Ta4Cu3PtAl8 [Immm] / PBE / average distance from Pt to its 12 nearest neighbors: 2.831 Å
FeCoPtNi [Cm] / PBEsol / average distance from Pt to its 12 nearest neighbors: 2.572 Å / average distance from Co to its 12 nearest neighbors: 2.560 Å